Calculated properties

Hg2Mn3O8 (mercury manganese oxide) (C2/m, #12) by r2SCAN+U -> volume 11.7 A^3/atom
AgCu3TiS4 (silver copper titanium sulfide) (P-43m, #215) by hybrid DFT (HSE06) -> computed bandgap 2.63 eV
MgZnAl2GeTe3 (Pc, #7) by a search for surface states (r2SCAN) -> computed energy range of the band gap covered by surface states 0.02 eV, computed energy by which filled surface states extend into the bandgap 0.00 eV, computed extension of empty surface states into the gap from the conduction band edge 0.02 eV
Ag3Sc2V3O12 (Ia-3d), (100) surface by DFT (r2SCAN) (remark: may be polar) -> γ_surf 0.99 J/m2